First-principles data

AgPd7Ge2 (#139) by DFT (r2SCAN) → electronic DOS at the Fermi energy 0.31 per eV per atom